Calculated properties

Compound  Symmetry  System  Method  Remark  Result
LaOs2Si2  No. 139  -  DFT-HSE06  not checked against measurements  product ρλ of resistivity and mean free path (constant mean free path, along a) 25.1 ×10⁻¹⁶ Ω m²; product ρλ of resistivity and mean free path (constant mean free path, along c) 10.1 ×10⁻¹⁶ Ω m²; product ρλ of resistivity and mean free path (constant mean free path, averaged over directions) 16.7 ×10⁻¹⁶ Ω m²
Heusler Cu2ScAl  -  r2SCAN-relaxed structure  DFT-HSE06  -  product ρλ of resistivity and mean free path (constant mean free path) 13.4 ×10⁻¹⁶ Ω m²
Pt3Bi2S2  No. 199  r2SCAN-relaxed structure  DFT-HSE06  -  product ρλ of resistivity and mean free path (constant mean free path) 36.6 ×10⁻¹⁶ Ω m²
Chevrel-phase TlMo6S8  -  r2SCAN-relaxed structure  r2SCAN + SOC  -  product ρλ of resistivity and mean free path (constant mean free path, along a) 41.7 ×10⁻¹⁶ Ω m²; product ρλ of resistivity and mean free path (constant mean free path, along c) 43.8 ×10⁻¹⁶ Ω m²; product ρλ of resistivity and mean free path (constant mean free path, from the conductivity's mean over directions) 42.4 ×10⁻¹⁶ Ω m²
Y6Pt13Al4  No. 229  r2SCAN-relaxed structure  DFT-HSE06  -  product ρλ of resistivity and mean free path (constant mean free path) 31.4 ×10⁻¹⁶ Ω m²
SrPdTl2  No. 63  r2SCAN-relaxed structure, a < c < b  r2SCAN + SOC  -  product ρλ of resistivity and mean free path (constant mean free path, along a) 13.8 ×10⁻¹⁶ Ω m²; product ρλ of resistivity and mean free path (constant mean free path, along b) 26.6 ×10⁻¹⁶ Ω m²; product ρλ of resistivity and mean free path (constant mean free path, along c) 23.4 ×10⁻¹⁶ Ω m²; product ρλ of resistivity and mean free path (constant mean free path, from the conductivity's mean over directions) 19.6 ×10⁻¹⁶ Ω m²
La3Ni4Ga2  No. 12  r2SCAN-relaxed structure, b < c < a  DFT-HSE06  -  product ρλ of resistivity and mean free path (constant mean free path, from the conductivity's mean over directions) 20.1 ×10⁻¹⁶ Ω m²
NP-LaPdSn  -  crystal structure from r2SCAN, cell edges b, a, c in order of increasing length  LAK  -  product ρλ of resistivity and mean free path (constant mean free path, along a) 25.4 ×10⁻¹⁶ Ω m²; product ρλ of resistivity and mean free path (constant mean free path, along b) 14.5 ×10⁻¹⁶ Ω m²; product ρλ of resistivity and mean free path (constant mean free path, along c) 26.4 ×10⁻¹⁶ Ω m²; product ρλ of resistivity and mean free path (constant mean free path, from the conductivity's mean over directions) 20.5 ×10⁻¹⁶ Ω m²
YCu2Si2  No. 139  -  DFT-r2SCAN  not checked against measurements  product ρλ of resistivity and mean free path (constant mean free path, along a) 17.1 ×10⁻¹⁶ Ω m²; product ρλ of resistivity and mean free path (constant mean free path, along c) 14.1 ×10⁻¹⁶ Ω m²; product ρλ of resistivity and mean free path (constant mean free path, averaged over directions) 16.0 ×10⁻¹⁶ Ω m²
Ni2Ga3  No. 164  -  DFT-HSE06  not checked against measurements  product ρλ of resistivity and mean free path (constant mean free path, along a) 11.2 ×10⁻¹⁶ Ω m²; product ρλ of resistivity and mean free path (constant mean free path, along c) 17.0 ×10⁻¹⁶ Ω m²; product ρλ of resistivity and mean free path (constant mean free path, averaged over directions) 12.6 ×10⁻¹⁶ Ω m²
B33 HfNi  No. 63  r2SCAN-relaxed structure, a < c < b  LAK  -  product ρλ of resistivity and mean free path (constant mean free path, along a) 11.2 ×10⁻¹⁶ Ω m²; product ρλ of resistivity and mean free path (constant mean free path, along b) 14.8 ×10⁻¹⁶ Ω m²; product ρλ of resistivity and mean free path (constant mean free path, along c) 17.0 ×10⁻¹⁶ Ω m²; product ρλ of resistivity and mean free path (constant mean free path, from the conductivity's mean over directions) 13.9 ×10⁻¹⁶ Ω m²
RhSn2  I4/mcm  r2SCAN structure  LAK  -  product ρλ of resistivity and mean free path (constant mean free path, along a) 13.3 ×10⁻¹⁶ Ω m²; product ρλ of resistivity and mean free path (constant mean free path, along c) 19.8 ×10⁻¹⁶ Ω m²; product ρλ of resistivity and mean free path (constant mean free path, from the conductivity's mean over directions) 14.9 ×10⁻¹⁶ Ω m²